KMnTiS3 (space group P-1) was studied in DFT (r2SCAN), where its E_hull equals 56 meV per atom, its atomization energy per atom equals 4.36 eV/atom and its density ρ equals 3.06 g/cm3. Within DFT (r2SCAN), Ti3GeN2 (space group P63/mmc) is found to have a per-atom electron population of the occupied N(2p) states of 4.2 and a centroid of the occupied N 2p PDOS (E_F = 0) of -5.61 eV.